DFT results

Crystal; Method; Height of Sc above the clean surface's top atoms [Å]; Displacement of Sc from the lattice site [Å]; Distance from Sc to the nearest Rh [Å]; Bader charge of Sc [e]; Largest displacement of a host atom [Å]
substitutional Sc impurity at a lattice site 2.2 Å beneath the (111) surface of Rh; rev-vdW-DF2; -2.08; 0.08; 2.66; 1.44; 0.07